r²SCAN+rVV10 run on In₂PrTlI₆ [No. 146] finished: ab-plane hole mass = 0.96 m0, m_h* along c = 3.1 m0
r2SCAN run on MgLiCl₃ [No. 12] finished: hole effective mass m_h* at 8° to the [101] axis = 1.2 m0, hole effective mass m_h* at 8° to the [101̄] axis = 2.5 m0, m*_h,b = 10 m0